Simulation summary

With scalar-relativistic PBE0, we obtain for the P + Sn system (two neutral atoms in free space) (lowest electronic state found, relative to the separate atoms) (remark: not checked against measurements) an interaction energy (1.2 Å apart) of 50.87 eV, an interaction energy (1.3 Å apart) of 33.57 eV, an interaction energy (1.4 Å apart) of 21.62 eV, an interaction energy (1.5 Å apart) of 13.26 eV, an interaction energy (1.6 Å apart) of 7.439 eV and an interaction energy (1.8 Å apart) of 0.826 eV. With scalar-relativistic MP2, we obtain for the O + Mg system (two neutral atoms in free space) (lowest electronic state found, relative to the separate atoms) (remark: not checked against measurements) an interaction energy (1.3 Å apart) of 3.173 eV.